Computed values

In2V2Te5 [P63/mmc] | r2SCAN+rVV10 | mass density: 5.87 g/cc | formation energy ΔE$_{cp}$ relative to the most competing phases: 3 meV/atom | energy of cohesion: 3.59 eV atom⁻¹
CuLaSrN$_{2}$ [Cmcm, orthorhombic] | r²SCAN | mass density: 5.93 g/cc | formation energy ΔE$_{cp}$ relative to the most competing phases: -22 meV/atom | energy of cohesion: 4.80 eV atom⁻¹
TiNiBaO$_{4}$ [P1, triclinic] | r2SCAN+U | mass density: 6.04 g/cc | formation energy ΔE$_{cp}$ relative to the most competing phases: 32 meV/atom
NbBiSrO$_{5}$ [P2$_{1}$/c, monoclinic] | r²SCAN | mass density: 6.85 g/cc | formation energy ΔE$_{cp}$ relative to the most competing phases: 9 meV/atom
Hf$_{2}$O$_{3}$ [P-4m2, tetragonal], no spin | r²SCAN | mass density: 12.25 g/cc | energy of cohesion: 7.57 eV atom⁻¹ | DOS(E$_{F}$): 0.121 per eV per atom
Cd$_{3}$Pr [Fm-3m, cubic] | GGA-PBEsol | mass density: 8.52 g/cc | formation energy ΔE$_{cp}$ relative to the most competing phases: -5 meV/atom | DOS(E$_{F}$): 0.34 per eV per atom
Cr$_{3}$NiO$_{6}$ [C2/m, monoclinic] | r2SCAN+U | mass density: 4.94 g/cc | formation energy ΔE$_{cp}$ relative to the most competing phases: 107 meV/atom | DOS(E$_{F}$): 0.27 per eV per atom
AlNiGe$_{2}$ [Cmce, orthorhombic] | r²SCAN | mass density: 6.31 g/cc | formation energy ΔE$_{cp}$ relative to the most competing phases: 205 meV/atom | energy of cohesion: 4.13 eV atom⁻¹ | DOS(E$_{F}$): 0.29 per eV per atom
Nb$_{4}$Si [P2$_{1}$/m, monoclinic] | r²SCAN | mass density: 7.71 g/cc | formation energy ΔE$_{cp}$ relative to the most competing phases: 4 meV/atom | energy of cohesion: 6.47 eV atom⁻¹ | DOS(E$_{F}$): 0.65 per eV per atom [expt.: Nb4Si (phase not stated): density 8.01 g/cm³ (pycnometric)]
BiGeNbSe$_{6}$ [P1, triclinic] | r2SCAN+rVV10 | mass density: 5.63 g/cc | formation energy ΔE$_{cp}$ relative to the most competing phases: 52 meV/atom | energy of cohesion: 3.80 eV atom⁻¹
ZnAl2SnO6 [Cm], no spin | r2SCAN+rVV10 | mass density: 5.44 g/cc | energy of cohesion: 5.55 eV atom⁻¹
Cu3AsP [P42/nmc] | r2SCAN+rVV10 | mass density: 6.27 g/cc | formation energy ΔE$_{cp}$ relative to the most competing phases: 110 meV/atom | energy of cohesion: 3.76 eV atom⁻¹ | DOS(E$_{F}$): 0.50 per eV per atom
Co2B6O9F3(NO3) [P3] | r2SCAN+U+rVV10 | mass density: 3.12 g/cc | formation energy ΔE$_{cp}$ relative to the most competing phases: 24 meV/atom
Ti$_{6}$CN$_{3}$ [P2$_{1}$/m, monoclinic] | r²SCAN | mass density: 5.09 g/cc | formation energy ΔE$_{cp}$ relative to the most competing phases: 108 meV/atom | energy of cohesion: 6.40 eV atom⁻¹ | DOS(E$_{F}$): 0.40 per eV per atom
Ga$_{5}$Ge$_{3}$ [C2/m, monoclinic] | r²SCAN | mass density: 5.63 g/cc | formation energy ΔE$_{cp}$ relative to the most competing phases: 48 meV/atom | energy of cohesion: 3.18 eV atom⁻¹ | DOS(E$_{F}$): 0.16 per eV per atom
orthorhombic HfSrO$_{3}$ [Pnma, orthorhombic] | r²SCAN | mass density: 7.64 g/cc | formation energy ΔE$_{cp}$ relative to the most competing phases: -49 meV/atom | energy of cohesion: 6.99 eV atom⁻¹ [expt.: density 7.6 g/cm³ (orthorhombic perovskite)]